First-principles data

OH-terminated amorphous InGaZnO$_4$ (6.9 OH nm⁻²), surface Ga atom (bonded to 4 O, and to O of the adsorbate; 2.7 Å below the adsorbate-free surface's top heavy atom) beside the adsorbed product of the step O-MoO2Cl* + H2O → O-MoO2(OH)* + HCl (earlier: MoO2Cl2 binds at O-H and loses Cl as HCl), at a coverage of 0.86/nm² by PBEsol ΔSCF on r2SCAN+rVV10 geometries (remark: its lab check passed, but had no case like this; one small patch, and a learned potential made the glass; the surface is metastable, as it has a lower form; the product may have lower forms) -> Ga 2p3/2 relative binding energy (substrate line set to zero) 0.40 eV
pristine GaN(10$\bar{1}$0), surface Ga atom (bonded to 3 N, and to Cl of the adsorbate; 0.1 Å below the adsorbate-free surface's top heavy atom) beside reacted SiH2Cl2 (split into ClH2Si (on Ga and N) and Cl (on Ga)), at a coverage of 1.01/nm² by r2SCAN ΔSCF on r2SCAN+rVV10 geometries (remark: its lab check passed, but had no case like this; other products may be lower) -> Ga 2p3/2 relative binding energy (substrate line set to zero) 0.44 eV, initial-state component of the Ga 2p3/2 binding energy shift with respect to the substrate line 0.34 eV, final-state (screening) contribution to the Ga 2p3/2 binding energy shift from the substrate line 0.10 eV